First-principles data

monoclinic In2Rh4La3 (space group C2/m, No. 12) by r²SCAN -> interband ε2 (3 eV) 14, interband ε2 (5 eV) 6.4
trigonal Cr2MgBaO8 (space group P-3m1, No. 164) by r²SCAN -> energy above hull 5 meV/atom, cohesive energy 5.21 eV/atom, density 3.52 g/cm³